Computed values

Crystal & System & Method & Interatomic distance of the newly created Si-C bond in the reaction product [Å] & Interatomic distance of the newly created Cl-Si bond in the reaction product [Å] \\
\hline
otherwise H-saturated 4H-SiC(11-20) & reaction SiHCl3(g) → SiHCl2* + Cl* (dissociative adsorption; SiHCl2 goes to the C atom and Cl to the Si atom) at two bonded surface atoms (bare Si and bare C), 1.07 nm² supercell & r²SCAN+rVV10 & 1.93 & 2.09 \\